Mn_2 adsorbed on C54-phase TiSi<sub>2</sub>(001), clean surface, minimum-energy configuration found, non-reacted with the surface by PBEsol (remark: the same calculation in r2SCAN+rVV10 missed its lab check; rests on an intact structure that is metastable against reacting with the surface; the thin slab distorts; the surface is metastable, as it has a lower form) -> binding energy per atom against isolated adatoms (positive if bound) 0.42 eV, energy to detach one atom as an isolated adatom 0.84 eV, binding energy per atom against free atoms (positive if bound) 3.50 eV
a 3-atom Mn cluster on Cu(100), lowest form found, unreacted with the surface by PBEsol (remark: the same calculation in r2SCAN+rVV10 missed its lab check) -> binding energy per atom against isolated adatoms (positive if bound) 0.32 eV, energy to detach one atom as an isolated adatom 0.52 eV, binding energy per atom against free atoms (positive if bound) 3.36 eV
Fe cluster of 5 atoms on the Si(111) surface, each top Si site bearing a single CH<sub>3</sub>, minimum-energy configuration found, non-reacted with the surface by PBEsol (remark: the same calculation in r2SCAN+rVV10 missed its lab check; may include a change of the surface itself; an atom lies within the surface; the lowest form lies wholly beneath the top layer; a cluster reacted with the surface in this method; the flat form isn't level) -> binding energy per atom against isolated adatoms (positive if bound) 0.66 eV, energy to detach one atom as an isolated adatom 1.21 eV, energy per atom relative to the bulk metal 0.66 eV, binding energy per atom against free atoms (positive if bound) 5.00 eV, energy to split into adsorbed clusters of 3 and 2 atoms 2.12 eV
a 2-atom Bi cluster on monolayer MoTe2, lowest form found, unreacted with the surface by r2SCAN+rVV10 (remark: this method missed its lab check) -> binding energy per atom against isolated adatoms (positive if bound) 0.97 eV, energy to detach one atom as an isolated adatom 1.94 eV, binding energy per atom against free atoms (positive if bound) 1.34 eV
a 6-atom Sb cluster on monolayer MoSe2, lowest form found, unreacted with the surface by rev-vdW-DF2 (remark: the same calculation in r2SCAN+rVV10 missed its lab check) -> binding energy per atom against isolated adatoms (positive if bound) 2.20 eV, energy to detach one atom as an isolated adatom 2.65 eV, binding energy per atom against free atoms (positive if bound) 2.52 eV, energy to split into adsorbed clusters of 4 and 2 atoms 1.18 eV, energy to split into adsorbed clusters of 3 and 3 atoms 2.40 eV
4-atom W cluster on the hydroxylated m-HfO<sub>2</sub> (-111) surface, with terminal and bridging OH coverages of 2.3 and 2.3 nm⁻², minimum-energy configuration found, non-reacted with the surface by r2SCAN+rVV10 (remark: this method missed its lab check; rests on an intact structure that is metastable against reacting with the surface) -> binding energy per atom against isolated adatoms (positive if bound) 2.48 eV, energy to detach one atom as an isolated adatom 3.87 eV, energy per atom relative to the bulk metal 3.50 eV, binding energy per atom against free atoms (positive if bound) 4.86 eV, energy to split into adsorbed clusters of 2 and 2 atoms 4.66 eV
a 3-atom Fe cluster on bare rutile TiO2(110), lowest form found, unreacted with the surface by PBEsol (remark: the same calculation in r2SCAN+rVV10 missed its lab check; depends on the slab's thickness) -> binding energy per atom against isolated adatoms (positive if bound) 0.33 eV, energy to detach one atom as an isolated adatom 0.88 eV, energy per atom relative to the bulk metal 1.97 eV, binding energy per atom against free atoms (positive if bound) 3.69 eV